DFT (r2SCAN) run on ordered Ge₂.₅Sn₀.₅N₄ [#6] (remark: doubtful) finished: hole effective mass mh* harmonically averaged over directions = 5.736 m_0